Calculated properties

Compound; System; Theory; Remark; Forward barrier Ea,fwd, referenced to the adsorbed reactant [eV]
splitting of surface-bound SiHCl3 into adsorbed SiCl3 and one hydrogen adatom on the silicon-terminated (112) face of tetragonal WSi2 precovered with 8.0 chlorine atoms per square nanometer; cell cross-section 1.24 nm^2; RPBE//rev-vdW-DF2; "the surface itself rearranges; the layer rearranges into a lower form than its reference; counts from the reactant's rearranged layer; the top may be too high, as its layer is in a higher form than the reactant's; may include a further rebuilding of the surface; the reactant is unbound in this method, so this means little"; 4.17